Computed values

At the DFT (r2SCAN) level, MgBe3Te2Se2 [Pmn21] shows a ΔH_f of -0.79 eV/atom.